Compound & Method & Remark & Result \\
\hline
Cd/a-HfSiO4 stack & r²SCAN & a learned potential made the glass; this method failed a lab check: effective work function on HfO₂ & effective work function 4.041 eV \\
CoHf/a-HfO2 stack & r²SCAN & a learned potential made the glass; this method failed a lab check: effective work function on HfO₂ & effective work function 3.656 eV \\
crystalline Tc/a-Al2O3 stack, with 2 O/nm² at the interface & r²SCAN & a learned potential made the glass; this method failed its lab check & effective work function 4.701 eV \\
crystalline Rh on amorphous HfO2 & r²SCAN & a learned potential made the glass; this method failed its lab check & effective work function 4.866 eV \\
crystalline TiC/a-HfSiO4 stack, with 7 O/nm² at the interface & r²SCAN & a learned potential made the glass; this method failed its lab check & effective work function 4.265 eV \\
MgPt/a-HfSiO4 stack & r²SCAN & a learned potential made the glass; this method failed a lab check: effective work function on HfO₂ & effective work function 3.826 eV \\
Ca3Ta/a-Al2O3 stack & r²SCAN & a learned potential made the glass; this method failed a lab check: effective work function on HfO₂ & effective work function 3.313 eV \\
crystalline MoTaN2/a-Al2O3 stack, with 7 O/nm² at the interface & r²SCAN & a learned potential made the glass; this method failed its lab check & effective work function 5.457 eV \\
crystalline Ni3Al/a-Al2O3 stack & r²SCAN & a learned potential made the glass; this method failed its lab check & effective work function 4.640 eV \\
Mo3Mn/a-ZrO2 stack & r²SCAN & a learned potential made the glass; this method failed a lab check: effective work function on HfO₂ & effective work function 4.033 eV \\
Hf3Sb/a-SiO2 stack & r²SCAN & a learned potential made the glass & effective work function 4.020 eV; work function of the parted electrode 3.850 eV \\
largely disordered PtTi/a-HfSiO4 stack, with 2 O/nm² at the interface & r²SCAN & a learned potential made the glass; this method failed its lab check & effective work function 4.344 eV \\